Task: estimate the HSE06 on r2SCAN geometries result for GaAlAs2 (space group P-4m2) in which Mg replaces 6.25% of the Al atoms (6.8×10²⁰ cm⁻³) (ordered alloy, periodic array of neutral dopants, at the undoped r2SCAN lattice, no spin-orbit coupling) (remark: this method missed its lab check).
Answer: upward shift of the absorption onset energy 0.197 eV, hole Drude effective mass 0.483 m₀ and ωp (unscreened) 1.40 eV